DFT results

Calculations on PdAsTe₄ (P2/m) with r²SCAN+rVV10 yield a plasma frequency of 3.42 eV, an RMS Fermi velocity of 4.81 ×10⁵ m/s, a product of resistivity and mean free path of 21.6 ×10⁻¹⁶ Ω m², a ħω_p,min of 3.18 eV, a largest principal value of ωp of 3.80 eV and a ρ0λ along the best axis of 18.1 ×10⁻¹⁶ Ω m².

Calculations on LaAmBr₄ (C2/c) with r²SCAN+rVV10 yield a convex hull distance ΔE_hull of 0.0 meV/atom, a cohesive energy of 4.22 eV atom⁻¹, a mass density of 6.29 g/cm³ and a ΔHf (incl. SOC) of -2.041 eV atom⁻¹.